1. reaction Rh(acac)(cod)* → Rh(acac)* + cod* on Rh(211) precovered with 1.1 acac per nm², 1.78 nm² cell, acac: acetylacetonate, cod: 1,5-cyclooctadiene: harmonic transition-state theory on RPBE//rev-vdW-DF2 (remark: the barrier may be far too high, as the path may not begin at the reactant's lowest pose; close to its periodic image, so may depend on the cell's size; DFT didn't follow the whole path; may be too fast, as any rise to the separated fragments isn't counted) log10 of the reaction probability per collision from the gas (300 °C, if the layer doesn't block it) -16.7
2. free-standing 1H-WSe₂ monolayer with one top-face Se monovacancy and a single Ar atom on the sheet: RPBE-D3(0) on r2SCAN+rVV10 geometries (remark: r2SCAN+rVV10 missed its lab check on the few such cases measured; bonds of the sheet break open; new bonds form within the sheet; partly strain, at r2SCAN+rVV10's lattice constant) energy relative to the free gas (at the transition state for passing through) 9.28 eV, barrier to pass through the sheet from its physisorption well on the upper side 9.38 eV
3. fluorinated bixbyite Y2O3(111), with 9.3 F per nm², etch step *YF3 + HF(g) → *YF3-F + H (on 1 O), where F is shared with Y (HF splitting its H-F bond), 1.94 nm² cell: r2SCAN+rVV10 (remark: the surface has many forms, and lower ones may exist) Y-F distance at the transition state (a bond that the reaction forms) 2.75 Å, F-H distance at the transition state (a bond that the reaction breaks) 0.96 Å
4. amorphous InGaZnO4, reaction Ga-O + HBr → Ga-Br + H-O of one molecule with one Ga-O bond, lowest found in a search over such bonds: PBE0-D3(BJ) on r2SCAN+rVV10 geometries (remark: the same calculation in r2SCAN+rVV10 missed its lab check on reaction energies; a learned potential made the glass; the search is unsure in glasses with a metal; includes a lasting rearrangement of the glass) reaction energy (from the free gas and the empty glass, negative if favourable) -0.64 eV
5. the reaction SiClF* → SiF* + Cl* on Si-terminated ZrSi2(021) (axes c < a < b): rev-vdW-DF2 (remark: this method missed its lab check; the barrier may be too low, as DFT didn't follow the whole path; the saddle is mainly another motion than the bond's breaking) activation barrier from the adsorbed reactant 0.25 eV
6. Ga1 N1, Mg at the Ga position paired with P at the N position (Mg_Ga–P_N), most favourable atomic arrangement for each defect charge: r2SCAN (remark: the pair may not be bound; not checked against measurements) lowest principal value of the elastic dipole (positive if it expands the crystal) (charge -1, Fermi level at the valence band top) 19.8 eV, middle principal value of the elastic dipole (positive if it expands the crystal) (charge -1, Fermi level at the valence band top) 20.7 eV, highest principal value of the elastic dipole (positive if it expands the crystal) (charge -1, Fermi level at the valence band top) 20.7 eV
7. amorphous In-Ga-O with In:Ga = 1:2, O atom (bonded to 3 Ga; 3.68 Å from the defect) at an O vacancy (charge +2; the missing O was bonded to 3 Ga; nearest metals Ga at 1.9 Å, Ga at 2.2 Å, Ga at 2.6 Å, In at 2.8 Å and Ga at 3.1 Å): LAK on r2SCAN geometries (remark: such values missed their lab check; a learned potential made the glass; includes a lasting rearrangement of the glass) quadrupole coupling C_Q of ¹⁷O 3.68 MHz
8. reactant adduct in the vapor-phase ligand-exchange step BHBr₂ + AlH₃ → BH₂Br + AlH₂Br, spin multiplicity 1: ωB97X-D3(BJ) B-Br distance (bond that the reaction breaks) 1.95 Å, B-Br Mayer bond order (bond that the reaction breaks) 1.23, Al-H distance (bond that the reaction breaks) 1.76 Å, Al-H Mayer bond order (bond that the reaction breaks) 0.40, B-H distance (bond that the reaction forms) 1.28 Å, B-H Mayer bond order (bond that the reaction forms) 0.55
9. Si (Fd-3m), interstitial Mo at the perfect screw dislocation, Burgers vector 1/2⟨110⟩, line along ⟨110⟩, core structure: glide set, reconstructed with a double period, one defect per 15.4 Å of line: dielectric-dependent r2SCAN hybrid on r2SCAN geometries (remark: the same calculation in r2SCAN missed its lab check) binding energy to the dislocation (positive if they attract, charge 0) 0.71 eV
10. (Li, Nb) co-doped layered hexagonal GaN with 4.17% Li and 4.17% Nb on the cation sites, layers held flat, unstressed, disorder represented by a single Ga₄₄Li₂Nb₂N₄₈ quasirandom cell: PBEsol (remark: not checked against measurements) energy relative to the wurtzite phase 362.5 meV per formula unit
11. monoclinic ZrO₂, Ag at the Zr position (Ag_Zr), charge +2, spin 1/2, about C1 symmetry, nucleus: Zr with 7 O at 2.03 to 2.28 Å, 2.17 Å from the atom with the most spin: PBEsol on HSE06 geometries (remark: a lower, rearranged state exists) quadrupole coupling eQVzz/h of ⁹¹Zr -22.9 MHz, net spin on the atom (in its Voronoi cell) -0.010 electrons
12. amorphous In-Zn-O with In:Zn = 2:1, Zn atom (bonded to 4 O; 3.53 Å from the defect) at an O vacancy holding one H (charge -1; as H on metal; the missing O was bonded to 3 In and 1 Zn; nearest metals In at 1.9 Å, In at 2.1 Å, In at 2.6 Å, Zn at 2.7 Å and In at 2.9 Å): r2SCAN (remark: not checked against measurements; a learned potential made the glass; it may ionize in a larger cell; metals trap two of the electrons, and in HSE06 such forms are almost never as stable as charge +1; without the cell's charged background, about 0.2 eV higher per unit of positive charge; with the core hole its sign may differ) initial-state Zn 1s binding-energy shift (relative to its element's mean in the defect-free film) 0.23 eV, initial-state Zn 1s binding-energy shift (relative to the same atom without the defect) -0.28 eV
13. the reaction SiH2I2* → SiHI2* + H* on Si-terminated tetragonal MoSi2(112) precovered with 3.6 (Cp) per nm², 1.65 nm² cell: r2SCAN+rVV10//rev-vdW-DF2 (remark: not checked against measurements; the layer rearranges into a higher form than its reference, and a lower one may exist; the search may have missed a lower arrangement of the layer) reaction energy (each species adsorbed separately) 0.11 eV
14. amorphous Ga-Zn-O with Ga:Zn = 1:1, Zn atom (bonded to 4 O; 2.68 Å from the defect) at interstitial H (charge +1; as a hydroxyl; nearest metals Zn at 2.4 Å, Zn at 2.4 Å, Zn at 2.4 Å, Zn at 2.7 Å and Ga at 2.7 Å): r2SCAN (remark: such values missed their lab check; a learned potential made the glass) quadrupole coupling C_Q of ⁶⁷Zn -27.8 MHz, field-gradient asymmetry η 0.88
15. Al1 N1, Hg at the Al position (Hg_Al), charge 0, spin 1/2, about C3v symmetry, nucleus: N with 4 Al at 1.91 to 1.92 Å, 5.25 Å from the atom with the most spin: HSE06 principal ¹⁴N hyperfine value (smallest in size) 3.37 MHz, principal ¹⁴N hyperfine value (middle in size) 3.37 MHz, principal ¹⁴N hyperfine value (largest in size) 7.62 MHz, core-polarization part of the isotropic ¹⁴N hyperfine coupling -1.33 MHz
16. O2 Sn1 (P4₂/mnm), rutile-type structure, uniaxial tension along [100], other stresses relaxed: RPBE (remark: past the first instability in r2SCAN) true tensile stress (at 25% tensile strain) 18.2 GPa, true tensile stress (at 27.5% tensile strain) 17.9 GPa, true tensile stress (at 30% tensile strain) 17.3 GPa